pristine TiN(100), one impact of a neutral 5 eV O atom, normal incidence, impact line 1.08 Å from a top N atom and 1.12 Å from a Ti atom 0.2 Å below the top, slab at 0 K by DFT-r2SCAN (remark: not checked against measurements; one trajectory, not a mean) → net energy change after the O impact: relaxed slab with the O plus whatever left it at rest, minus pristine slab plus free O -6.03 eV
fluorinated monoclinic HfO2(-111), with 18.3 F per nm², one impact of a neutral 50 eV Ar atom, incident along the normal, aimed at a point 0.1 Å from the highest atom, which is F, on a line that passes 0.08 Å from F 1.8 Å above the top and 0.69 Å from Hf at the top, slab at 0 K by r²SCAN+rVV10 on r²SCAN geometries (remark: not checked against measurements; one trajectory, not a mean) → energy of the relaxed post-impact slab and all outgoing species at rest, relative to the initial slab plus the isolated projectile 7.97 eV